First-principles data

crystal  case  method  remark  result
α-cristobalite SiO2(101) with 4.9 single Si-OH groups per nm²  reaction Y-O-H* + Hf(NMe2)4 → Y-O-Hf(NMe2)3* + HNMe2 (next cycle's ligand exchange; following O-H* + YCp3 → O-Y(C5H5)2* + CpH and then O-Y(C5H5)2* + H2O → O-Y(C5H5)(OH)* + CpH and then O-Y(C5H5)(OH)* + H2O → O-Y(OH)2* + CpH; the grafted Y is bonded to three O and one OH of the surface), 1.63 nm² simulation cell  transition-state theory on rev-vdW-DF2//r2SCAN+rVV10  r2SCAN+rVV10 missed its lab check on barriers; a barrierless path may exist; a lower path may exist; a surface group had already gained or lost an atom, unlike in the equation; the reference surface relaxed to a lower form; the starting fragment isn't quite the equation's  log k (base 10, s⁻¹) referenced to the adsorbed state, T = 100 °C 11.0; log k (base 10, s⁻¹) referenced to the adsorbed state, T = 200 °C 11.4; log k (base 10, s⁻¹) referenced to the adsorbed state, T = 300 °C 11.6; log k (base 10, s⁻¹) referenced to the adsorbed state, T = 400 °C 11.7
H-terminated Si(001)-(2×1) under +3.0% in-plane strain  reaction H* + H* → H2(g) (recombinative desorption) at the two atoms of one dimer (Si-H and Si-H), 2.51 nm² simulation cell  transition-state theory on r2SCAN+rVV10  this method missed its lab check on barriers  log10 of the rate constant in s⁻¹ at 400 °C -6.1; log10 of the rate constant in s⁻¹ at 600 °C -1.6; log10 of the rate constant in s⁻¹ at 800 °C 1.2; log10 of the rate constant in s⁻¹ at 1000 °C 3.2
GaN(10-10) clean surface  reaction Zn (adatom) + Ga (top layer) → Zn (top layer) + Ga (adatom) (an adatom's exchange into the top layer), 1.32 nm² simulation cell  transition-state theory on HSE06-D3(BJ)//r2SCAN+rVV10  not checked against measurements  log10 of the rate constant in s⁻¹ at 700 °C 6.3; log10 of the rate constant in s⁻¹ at 900 °C 7.5; log10 of the rate constant in s⁻¹ at 1100 °C 8.2
β-Si3N4(0001) surface with 6.0 NH2/nm² and 6.0 NH/nm²  reaction N-Hf(C5H5)(NMe2)2* + N2H4 → N-Hf(C5H5)(NMe2)(NHNH2)* + HNMe2 (co-reactant's ligand exchange; following N-H* + HfCp(NMe2)3 → N-Hf(C5H5)(NMe2)2* + HNMe2; the grafted Hf is bonded to one NH of the surface), 1.50 nm² simulation cell  transition-state theory on HSE06-D3(BJ)//r2SCAN+rVV10  r2SCAN+rVV10 missed its lab check on barriers  log k (base 10, s⁻¹) referenced to the adsorbed state, T = 300 °C 4.8; log k (base 10, s⁻¹) referenced to the adsorbed state, T = 400 °C 5.9
RuAl(110) surface carrying 1.0 Cl atoms per nm² on its terrace  etch step *AlCl + *Cl → AlCl2(g) (the Al is an adatom, and takes Cl from the terrace), in-plane supercell area: 1.00 nm2  transition-state theory on RPBE//r2SCAN+rVV10  not checked against measurements; a higher saddle may lie on the way; its electronic state is in doubt; r2SCAN+rVV10's magnetism here may be an artefact; the products lie above the transition state  log10 of the rate constant for crossing the barrier (in s⁻¹) at 25 °C 2.5; log10 of the rate constant for crossing the barrier (in s⁻¹) at 250 °C 6.8; log10 of the rate constant for crossing the barrier (in s⁻¹) at 600 °C 9.0
otherwise unpassivated Ge(001)-(2×1)  reaction GeH2* → GeH* + H* (decomposition of an adsorbed fragment; the group's H moves to a surface Ge atom that is two bonds from its site) bridging the two atoms of one dimer (Ge and Ge), 2.56 nm² simulation cell  transition-state theory on HSE06-D3(BJ)//r2SCAN+rVV10  r2SCAN+rVV10 missed its lab check on barriers  log10 of the rate constant in s⁻¹ at 300 °C 3.8; log10 of the rate constant in s⁻¹ at 400 °C 5.2; log10 of the rate constant in s⁻¹ at 500 °C 6.2
H-terminated Si(001)-(2×1)  reaction SnCl4(g) + H* → SnCl3* + HCl(g) (exchange with a surface group; the two bonds swap partners) at a surface Ge atom next to Si, 2.36 nm² simulation cell  transition-state theory on r2SCAN+rVV10  not checked against measurements; a lower path may exist  log k (base 10, s⁻¹) referenced to the adsorbed state, T = 800 °C 7.5; log k (base 10, s⁻¹) referenced to the adsorbed state, T = 1000 °C 8.4
W(110) with 0.9 F per nm² on its terrace  etch step *WF3 + *F → WF4(g) (the W is an adatom, and takes F from the terrace), 1.13 nm² cell  transition-state theory on RPBE//r2SCAN+rVV10  not checked against measurements; the products lie above the transition state  log10 of the rate constant for crossing the barrier (in s⁻¹) at 25 °C -4.1; log10 of the rate constant for crossing the barrier (in s⁻¹) at 250 °C 3.2; log10 of the rate constant for crossing the barrier (in s⁻¹) at 600 °C 7.1
GaAs(110) clean surface  reaction Si (adatom) + Ga (top layer) → Si (top layer) + Ga (adatom) (an adatom's exchange into the top layer), 1.35 nm² simulation cell  transition-state theory on RPBE//r2SCAN+rVV10  not checked against measurements  log10 of the rate constant in s⁻¹ at 400 °C 9.2; log10 of the rate constant in s⁻¹ at 550 °C 9.8; log10 of the rate constant in s⁻¹ at 700 °C 10.3
clean Si(001)-(2×1) surface, εxx = εyy = −3.0%  reaction C (second layer) + Si (top layer) → C (top layer) + Si (second layer) (direct exchange between the top two layers; the two bonded atoms swap places directly, with no adatom or vacancy to help), 2.22 nm² simulation cell  transition-state theory on HSE06-D3(BJ)//r2SCAN+rVV10  not checked against measurements; a bare dimer is flat rather than buckled in some state  log10 of the rate constant in s⁻¹ at 400 °C -8.4; log10 of the rate constant in s⁻¹ at 600 °C -3.4; log10 of the rate constant in s⁻¹ at 800 °C -0.3; log10 of the rate constant in s⁻¹ at 1000 °C 1.8
clean Ge(001)-2×1  reaction Al (second layer) + Ge (top layer) → Al (top layer) + Ge (second layer) (direct exchange between the top two layers; the two bonded atoms swap places directly, with no adatom or vacancy to help), 2.56 nm² cell  transition-state theory on rev-vdW-DF2//r2SCAN+rVV10  not checked against measurements; its electronic state is in doubt  log10 of the rate constant in s⁻¹ at 300 °C 6.0; log10 of the rate constant in s⁻¹ at 400 °C 7.2; log10 of the rate constant in s⁻¹ at 500 °C 8.0
clean (111) surface of Ir  reaction NMe2* → NMe* + CH3* (ligand's decomposition on a metal; following HNMe2 → NMe2* + H), 1.02 nm² simulation cell  transition-state theory on RPBE//r2SCAN+rVV10  -  log10 of the rate constant in s⁻¹ at 100 °C -7.0; log10 of the rate constant in s⁻¹ at 200 °C -2.7; log10 of the rate constant in s⁻¹ at 300 °C 0.1; log10 of the rate constant in s⁻¹ at 400 °C 2.2
m-HfO2(-111) surface with mixed hydroxylation, 2.3 bridging and 2.3 terminal OH per nm²  reaction O-H* + Ta(NtBu)(NEt2)3 → O-Ta(NtBu)(NEt2)2* + HNEt2 (first ligand exchange), 1.31 nm² simulation cell  transition-state theory on r2SCAN+rVV10  this method missed its lab check on barriers; the products lie above the transition state  log k (base 10, s⁻¹) referenced to the adsorbed state, T = 100 °C 10.0; log k (base 10, s⁻¹) referenced to the adsorbed state, T = 200 °C 10.4; log k (base 10, s⁻¹) referenced to the adsorbed state, T = 300 °C 10.7; log k (base 10, s⁻¹) referenced to the adsorbed state, T = 400 °C 10.9
clean GaAs(001) β2(2×4)  reaction PH2C(CH3)3(g) → PHC(CH3)3* + H* (dissociative adsorption; PHC(CH3)3 goes to the Ga atom and H to the As atom) at a threefold atom at the trench's edge and the dimer atom that it bears (bare Ga and bare As), 2.55 nm² simulation cell  transition-state theory on rev-vdW-DF2//r2SCAN+rVV10  r2SCAN+rVV10 missed its lab check on barriers  log k (base 10, s⁻¹) referenced to the adsorbed state, T = 400 °C 4.1; log k (base 10, s⁻¹) referenced to the adsorbed state, T = 550 °C 5.8; log k (base 10, s⁻¹) referenced to the adsorbed state, T = 700 °C 6.9
otherwise H-covered Si(001)-2×1, with one As atom in the nearest like top site that isn't bonded to the site  reaction Si2H6(g) → SiH3* + SiH3* (dissociative adsorption) at the two atoms of one dimer (bare Si and bare Si), no H on As, 2.36 nm² cell  transition-state theory on rev-vdW-DF2//r2SCAN+rVV10  r2SCAN+rVV10 missed its lab check on barriers  log k (base 10, s⁻¹) referenced to the adsorbed state, T = 800 °C 10.5; log k (base 10, s⁻¹) referenced to the adsorbed state, T = 1000 °C 10.9